[r2SCAN ΔSCF on r2SCAN+rVV10 geometries] low-cristobalite SiO2 (101) facet carrying trimethylsilyloxy groups at 2.4/nm² and OH at 2.4/nm², C atom (in C2H6N; bonded to 3 H and N; C-N 1.47 Å; one of 2 alike) of reacted Sn(NMe2)4 (split into C4H12N2Sn (with no bond to the surface), C2H6N (on Si) and C3H9N (with CH3 from the slab, with no bond to the surface)), surface coverage 0.61 nm⁻² (remark: its lab check passed, but had no case like this; one of several forms of this termination; other products may be lower): binding energy Eb of the carbon 1s level with respect to the vacuum level of the surface without adsorbates (calibrated to one measured line) = 289.64 eV
[r2SCAN with half a core hole] InGaZnO4 (amorphous, quench rate = 3 K/ps), O atom (neighbours In at 2.05 Å (which has 5 O), In at 2.06 Å (4 O), In at 2.17 Å (5 O); 3.0 Å from the defect) at an O vacancy (charge +2; the missing O was bonded to 2 In, 1 Ga and 1 Zn; nearest metals In at 2.4 Å, In at 2.5 Å, Zn at 2.5 Å, Ga at 2.9 Å and Ga at 3.4 Å), broadening = 1 eV, energy calibrated to expt. ZnO peak (remark: not checked against measurements; a learned potential made the glass): O K-edge XAS peak cross-section (1st of 2 peaks) = 1.01 Mb, O K-edge XANES peak height (absolute cross section, 2nd of 2 peaks) = 1.03 Mb
[harmonic transition-state theory on rev-vdW-DF2] conversion of surface-bound N(CH3)2 and CH3OH into surface-bound HN(CH3)2 and CH3O on Mo(321) (remark: this method missed its lab check on barriers): log10 of the forward rate constant in site⁻¹ s⁻¹ at 200 °C and unit coverages = 7.2, log10 of the forward rate constant in site⁻¹ s⁻¹ at 300 °C and unit coverages = 8.1, log10 of the forward rate constant in site⁻¹ s⁻¹ at 400 °C and unit coverages = 8.8, log10 of the site-normalized backward rate constant in s⁻¹ at unit coverages, 300 °C = 3.7
[DD-r2SCAN] monoclinic HfO2 [P21/c], Se on O's site, on the O site with 3 Hf neighbours at a mean 2.08 Å, net spin 1 μB at charge +3 and 0 μB at charge +2 (remark: it has rearranged away from the named sites; one charge is never the lowest (negative U); such values missed their lab check): classical (Franck-Condon) emission energy for radiative electron capture at charge +3 = 3.78 eV, vertical absorption energy for exciting an electron from the defect at charge +2 to the conduction band = 6.10 eV
[r2SCAN+rVV10] otherwise H-passivated Si(001)-2×1 surface, reaction SiHCl3(g) → SiCl3* + H* (dissociative adsorption) at the two atoms of one dimer (bare Si and bare Si), surface cell area 2.36 nm²: formed Si-Si bond length in the final state (FS) = 2.34 Å, product-state bond length of the newly formed H–Si bond = 1.49 Å
[PBEsol ΔSCF on r2SCAN+rVV10 geometries] clean Ru(0001), surface Ru atom (bonded to H and 9 Ru; level with the adsorbate-free surface's top heavy atom; one of 4 alike) beside reacted SiH3(NMe2) (split into C2H6NSi (on Ru) and 3 × H (on Ru)), surface coverage 0.99 nm⁻² (remark: its lab check passed, but had no case like this; other products may be lower): Ru 3d5/2 XPS peak position on a Fermi-referenced binding-energy scale calibrated with one measured line = 279.71 eV, XPS chemical shift of Ru 3d5/2 from the substrate component = -0.28 eV
[r2SCAN+rVV10] clean TiN (100) facet, bis(tert-butylimido)bis(dimethylamido)molybdenum adsorbed on a full inhibitor layer of ethanol (bound by EtOH → C2H5O* + ½ H2; 6.7 per nm²), less one molecule per cell,, 1.78 nm² surface unit cell (remark: not checked against measurements): adsorption energy for molecular (undissociated) adsorption, negative if favorable = -0.71 eV